Computed values

Within r²SCAN+D3(BJ), S2Se4Ti2V (P3m1) (on the lattice of Nb2VS2Se4) is found to have a DOS near EF (about ±0.2 eV) of 0.111 states/eV per atom, a spin polarisation near the Fermi level of 54.21 % and a maximum local spin moment of 1.178 μB.
Within HSE03, Ag2Pd2Sn3 (Amm2) is found to have a DOS near EF (about ±0.2 eV) of 0.390 states/eV per atom.
Ga2MgRh4V (P4/mmm) was studied in BEEF-vdW, where its DOS near EF (about ±0.2 eV) equals 0.791 states/eV per atom, its spin polarisation near the Fermi level equals 54.43 %, its maximum local spin moment equals 0.660 μB, its E_MCA (positive: easy axis, negative: easy plane) equals 0.032 meV/atom, its magnetocrystalline anisotropy energy density (positive for an easy axis) equals 0.358 MJ/m³ and its orbital magnetic moment μL of the most magnetic species equals -0.009 μB.
FeIr3 (I4/mmm) was studied in LDA+SOC, where its DOS near EF (about ±0.2 eV) equals 1.280 states/eV per atom, its maximum local spin moment equals 2.039 μB and its largest orbital moment magnitude on any atom equals 0.098 μB.
Cd4Se3Te (P4/mmm) was studied in HLE17, where its DOS near EF (about ±0.2 eV) equals 0.080 states/eV per atom.
Within r²SCAN, Au5Zn3 (P4/mmm) is found to have a DOS near EF (about ±0.2 eV) of 0.227 states/eV per atom.
FeIn2Rh4Zn (P4/mmm) was studied in GGA-PBEsol, where its DOS near EF (about ±0.2 eV) equals 0.294 states/eV per atom, its spin polarisation near the Fermi level equals -37.87 %, its maximum local spin moment equals 3.217 μB, its E_MCA (positive: easy axis, negative: easy plane) equals -0.013 meV/atom, its magnetocrystalline anisotropy energy density (positive for an easy axis) equals -0.145 MJ/m³ and its orbital magnetic moment μL of the most magnetic species equals 0.071 μB.
Within GGA-PBEsol, TiNi2Al5 (I4/mmm) is found to have a DOS near EF (about ±0.2 eV) of 0.305 states/eV per atom.